First-principles data

Formula & System & Functional & Remark & lg θeq for molecular adsorption at 250 °C, with no reactions considered \\
\hline
OH-terminated amorphous HfO2 (6.7 OH nm⁻²) & HfCl4 adsorbed on a full inhibitor layer of phenylphosphonic acid (bound by PhPO3H2 + OH* → PC6H5O3* + H* + H2O; 3.3 per nm²), surface cell area 1.19 nm², p = 10 Pa & transition-state theory on ωB97M-V//r²SCAN+rVV10 & not checked against measurements; it binds more strongly between the inhibitors; one patch of a glass that a learned potential made; rates may be too high at low temperature; with estimated vibrations & -1.2 \\